Compound	Symmetry	System	Theory	Result
KLiTaNbO6	R3	1/1 superlattice	DFT-PBE	m_h* (harmonic average over directions) 1.827 m_0
BaSrZr2O6	P4/mmm	-	DFT-PBEsol	mass density 5.841 g/cm³; length of lattice vector a 4.152 Å; mean Zr–neighbor distance (6 nearest neighbors) 2.076 Å
PdPtGe2	Pmc21	-	WC	density of states within about 0.4 eV of the Fermi energy 0.270 states/eV per atom
Mn2FePdNi4	P-4m2	2 + 2 superlattice	DFT-PBEsol	atomic volume 11.6 Å^3/atom